formula	symmetry	case	theory	DOS within ~0.2 eV of EF [states/eV per atom]	E(ε) − E(0) [meV atom⁻¹]	mean in-plane normal stress in the tension-positive convention [GPa]
V5Si	Cmmm, orthorhombic	+2% biaxial strain in the (001) plane, other dimensions held	r2SCAN	0.835	13.65	8.386